First-principles data

PtMnS2 [R-3m, #166]; GGA-PBEsol (remark: doubtful); MAE (positive for easy axis): 0.040 meV per atom; MAE density (easy axis if positive): 0.430 MJ/m³
WNbSe4 [Cm, #8]; LDA (remark: doubtful: it includes the strain energy of another functional's geometry); E_form: -0.74 eV/atom